{"compound": "tetragonal C2 La2 Zn1", "space_group": "No. 139", "method": "OFR2", "power reflection coefficient at 589 nm [%]": 50.68, "n at 589 nm": 3.156, "optical extinction coefficient at a wavelength of 589 nm": 2.885, "n at 193 nm": 1.883, "optical extinction coefficient at a wavelength of 193 nm": 1.478}
{"compound": "trigonal Al4 As3 Ga4 N5", "space_group": "No. 156", "method": "optPBE-vdW", "formation energy [eV per atom]": -0.51}